CuCoO2 [P63/mmc] by r2SCAN meta-GGA -> bulk modulus 206 GPa
anorpiment (As$_2$S$_3$) by a fit to the RPA's screening (on r²SCAN's bands) -> inverse range of the screening 1.22 Å⁻¹
Cu$_2$MgTiO$_4$ [C2/c] by r2SCAN meta-GGA -> net magnetic moment 0.00 μB per atom
KCuHfSe$_3$ [Pnma], (101) surface by r2SCAN meta-GGA -> surface energy 0.39 J/m²
Mn$_5$Ga$_{12}$ [Amm2], (102) surface by r2SCAN meta-GGA -> surface energy 0.99 J/m²
Sc$_5$Pd$_4$Pt$_5$ZnSn$_4$ [I-4], (110) surface by r2SCAN meta-GGA -> surface energy 1.31 J/m²
La$_3$MgAlS$_7$ [P6$_3$] by r²SCAN+rVV10 -> density 4.20 g/cm³, energy above competing phases -13 meV/atom, cohesive energy 5.49 eV/atom
HfHgB [P-3m1] by r²SCAN+rVV10 -> bulk modulus 143 GPa
LaAu$_5$ [P6/mmm] by r2SCAN meta-GGA -> bulk modulus 120 GPa
AgCdAlTe$_3$ [Cm], (100) surface by r²SCAN+rVV10 (remark: may be polar) -> surface energy 0.44 J/m²
PbTi$_{16}$Ge$_7$O$_{48}$ [P222] by HSE06 hybrid DFT -> theoretical band gap with spin-orbit coupling 4.26 eV, density 2.60 g/cm³, energy above competing phases 71 meV/atom
rhombohedral graphite (C) [R-3m], (0001) surface by r²SCAN+D4 -> surface energy 0.18 J/m² [expt.: C (graphite, P63/mmc): surface energy 0.11 J/m² ((0001) face, basal plane, approximate)]